Computed values

Within transition-state theory on rev-vdW-DF2//r2SCAN+rVV10, the reaction Si3H8(g) + H* → SiH3* + Si2H6(g) (exchange with a surface group; the molecule's Si atom gives one of its own H atoms to the leaving group, and takes the surface's) at a surface Si atom on H-covered Si(111) (1.15 nm² cell) (remark: not checked against measurements; a higher saddle may lie on the way) is found to have a log10 of the rate constant of crossing the barrier in s⁻¹ (from the adsorbed state, 800 °C) of 4.7.
The reaction O-Sn(NMe2)3* → O-Sn(NMe2)(NMeCH2)* + HNMe2 (hydrogen transfer between ligands; following O-H* + Sn(NMe2)4 → O-Sn(NMe2)3* + HNMe2; the grafted Sn is bonded to one O of the surface) on α-cristobalite SiO2(101) with single silanols (one OH per surface Si) at 4.9 per nm² (1.63 nm² slab cell) was studied in transition-state theory on HSE06-D3(BJ)//r2SCAN+rVV10 (remark: not checked against measurements; a lower path may exist), where its log10 of the rate constant of crossing the barrier in s⁻¹ (100 °C) equals -14.4, its log10 of the rate constant of crossing the barrier in s⁻¹ (200 °C) equals -8.8, its log10 of the rate constant of crossing the barrier in s⁻¹ (300 °C) equals -5.1 and its log10 of the rate constant of crossing the barrier in s⁻¹ (400 °C) equals -2.5.